{"formula": "the gas-phase dissociative electron attachment e⁻ + ScEtCl2 → ScEtCl⁻ + Cl", "xc": "ωB97M-V//ωB97X-D3(BJ)", "remark": "not checked against measurements", "thermochemical threshold energy at 0 K [eV]": 4.41}
{"formula": "the gas-phase dissociative ionization e⁻ + ZnFCl → ZnCl⁺ + F + 2 e⁻", "xc": "CCSD(T)//ωB97X-D3(BJ)", "remark": "not checked against measurements", "thermochemical threshold energy at 0 K [eV]": 14.15}
{"formula": "gas-phase electron-impact dissociative ionization e + NbF5(CO) → NbF5⁺ + CO + 2e", "xc": "ωB97M-V//ωB97X-D3(BJ)", "remark": "not checked against measurements", "thermochemical threshold energy at 0 K [eV]": 13.54}
{"formula": "the gas-phase dissociative electron attachment e⁻ + SbH2(NHMe) → SbH2 + NHMe⁻", "xc": "r²SCAN-D4//ωB97X-D3(BJ)", "remark": "not checked against measurements", "thermochemical threshold energy at 0 K [eV]": 1.83}
{"formula": "the gas-phase dissociative ionization e⁻ + CoHCl2 → CoHCl⁺ (rearranged) + Cl + 2 e⁻", "xc": "ωB97M-V//ωB97X-D3(BJ)", "remark": "not checked against measurements; unsure, as CCSD(T) disagrees", "thermochemical threshold energy at 0 K [eV]": 11.12}
{"formula": "gas-phase dissociative ionization e⁻ + TeH(OMe) → TeH⁺ + OCH3 + 2 e⁻", "xc": "r²SCAN-D4//ωB97X-D3(BJ)", "remark": "not checked against measurements", "thermochemical threshold energy at 0 K [eV]": 10.87}
{"formula": "the gas-phase ion-pair formation e⁻ + S(OH)(OiPr) → S(OiPr)⁺ + OH⁻ + e⁻", "xc": "PBE0-D3(BJ)//ωB97X-D3(BJ)", "remark": "not checked against measurements", "thermochemical threshold energy at 0 K [eV]": 9.80}
{"formula": "gas-phase ion-pair formation e⁻ + GaH2(NMe2) → GaH2⁺ + NMe2⁻ + e⁻", "xc": "PBE0-D3(BJ)//ωB97X-D3(BJ)", "remark": "not checked against measurements", "thermochemical threshold energy at 0 K [eV]": 9.94}
{"formula": "the gas-phase ion-pair formation e⁻ + InMe(OEt) → In(OEt)⁺ + CH3⁻ + e⁻", "xc": "r²SCAN-D4//ωB97X-D3(BJ)", "remark": "not checked against measurements", "thermochemical threshold energy at 0 K [eV]": 8.90}
{"formula": "the gas-phase ion-pair formation e⁻ + CHCl=CHCl → CHClCCl⁺ + H⁻ + e⁻", "case": "parent molecule: (Z)-1,2-dichloroethylene", "xc": "PBE0-D3(BJ)//ωB97X-D3(BJ)", "remark": "not checked against measurements", "thermochemical threshold energy at 0 K [eV]": 12.61}
{"formula": "the gas-phase dissociative electron attachment e⁻ + PH2(NEt2) → PH2 + NEt2⁻", "xc": "CCSD(T)//ωB97X-D3(BJ)", "remark": "not checked against measurements", "thermochemical threshold energy at 0 K [eV]": 2.02}
{"formula": "gas-phase dissociative ionization e⁻ + GeH2(OMe2) → GeH2 + Me2O⁺ + 2 e⁻", "xc": "r²SCAN-D4//ωB97X-D3(BJ)", "remark": "not checked against measurements", "thermochemical threshold energy at 0 K [eV]": 10.23}
{"formula": "gas-phase dissociative ionization e⁻ + SiF3(NHtBu) → SiF2(NHtBu)⁺ + F + 2 e⁻", "xc": "PBE0-D3(BJ)//ωB97X-D3(BJ)", "remark": "not checked against measurements", "thermochemical threshold energy at 0 K [eV]": 13.85}
{"formula": "gas-phase dissociative ionization e⁻ + SiMe3(SMe) → SiMe2(SMe) + CH3⁺ + 2 e⁻", "xc": "CCSD(T)//ωB97X-D3(BJ)", "remark": "not checked against measurements", "thermochemical threshold energy at 0 K [eV]": 13.66}
{"formula": "the gas-phase dissociative ionization e⁻ + RuOCl2 → RuCl2 + O⁺ + 2 e⁻", "xc": "r²SCAN-D4//ωB97X-D3(BJ)", "remark": "not checked against measurements; a ground state's spin is unsure", "thermochemical threshold energy at 0 K [eV]": 18.29}
{"formula": "gas-phase ion-pair formation e⁻ + RuCp(SiH3)(CO)2 → RuCp(CO)2⁺ + SiH3⁻ + e⁻", "xc": "B2GP-PLYP-D3(BJ)//ωB97X-D3(BJ)", "remark": "not checked against measurements", "thermochemical threshold energy at 0 K [eV]": 9.00}